DFT results

| crystal | space group | system | functional | volume [Å³ per atom] |
|---|---|---|---|---|
| tetragonal BiPb | P4/mmm | - | PW91 | 32.2 |
| trigonal Al3ScN4 | P3m1 | - | SevenNet-l3i5+D3(BJ) (machine-learned potential) | 11.4 |
| tetragonal Na2Al2SiSn | P4mm | - | PBE | 23.3 |
| BiSb3Se3Te3 | R3m | +1.6% uniaxial strain along [100] | PBE+D3 | 30.9 |